HSE gives the S-S pair (S_C–S_C) in cubic diamond (carbon) (+1 charge state, S = 1/2, approximate C2h symmetry) a sum of C atomic spin populations of 0.58 electrons and a sum of S atomic spin populations of 0.42 electrons.